When P diffusion along the coincidence interface of Ir(111) with Si-terminated 3C-SiC(111) (matched at 4:3 surface cells, rotated by 30°, SiC strained by 1.9% and 1.9%) is calculated with GGA-PBEsol (remark: the same calculation in r2SCAN missed its lab check; an idealized interface), the migration barrier of the pair of substitutional P and a vacancy on Ir sites (along [-101]) is 1.93 eV, the migration barrier of the pair of substitutional P and a vacancy on Ir sites (along [1-21]) is 1.93 eV, the migration barrier of the P interstitial or interstitialcy (along [-101]) is 1.51 eV and the migration barrier of the P interstitial or interstitialcy (along [1-21]) is 1.51 eV.